Calculated properties

Within rev-vdW-DF2, Ta10CoIr (C2/m) (remark: doubtful: it includes the strain energy of another functional's geometry) is found to have an alloy formation enthalpy from the Cmmm parent compounds Ta₅Ir and Ta₅Co of 3.658 meV per atom.